{"compound": "orthorhombic Ga₂AlN₃", "space_group": "#44", "method": "DFT-r2SCAN", "ε_∞": 5.00, "ε_ion": 4.18, "index of refraction": 2.24, "Δn": 0.005, "R (below E_g)": 0.146, "clamped-ion polarisability [Å³ per formula unit]": 9.05}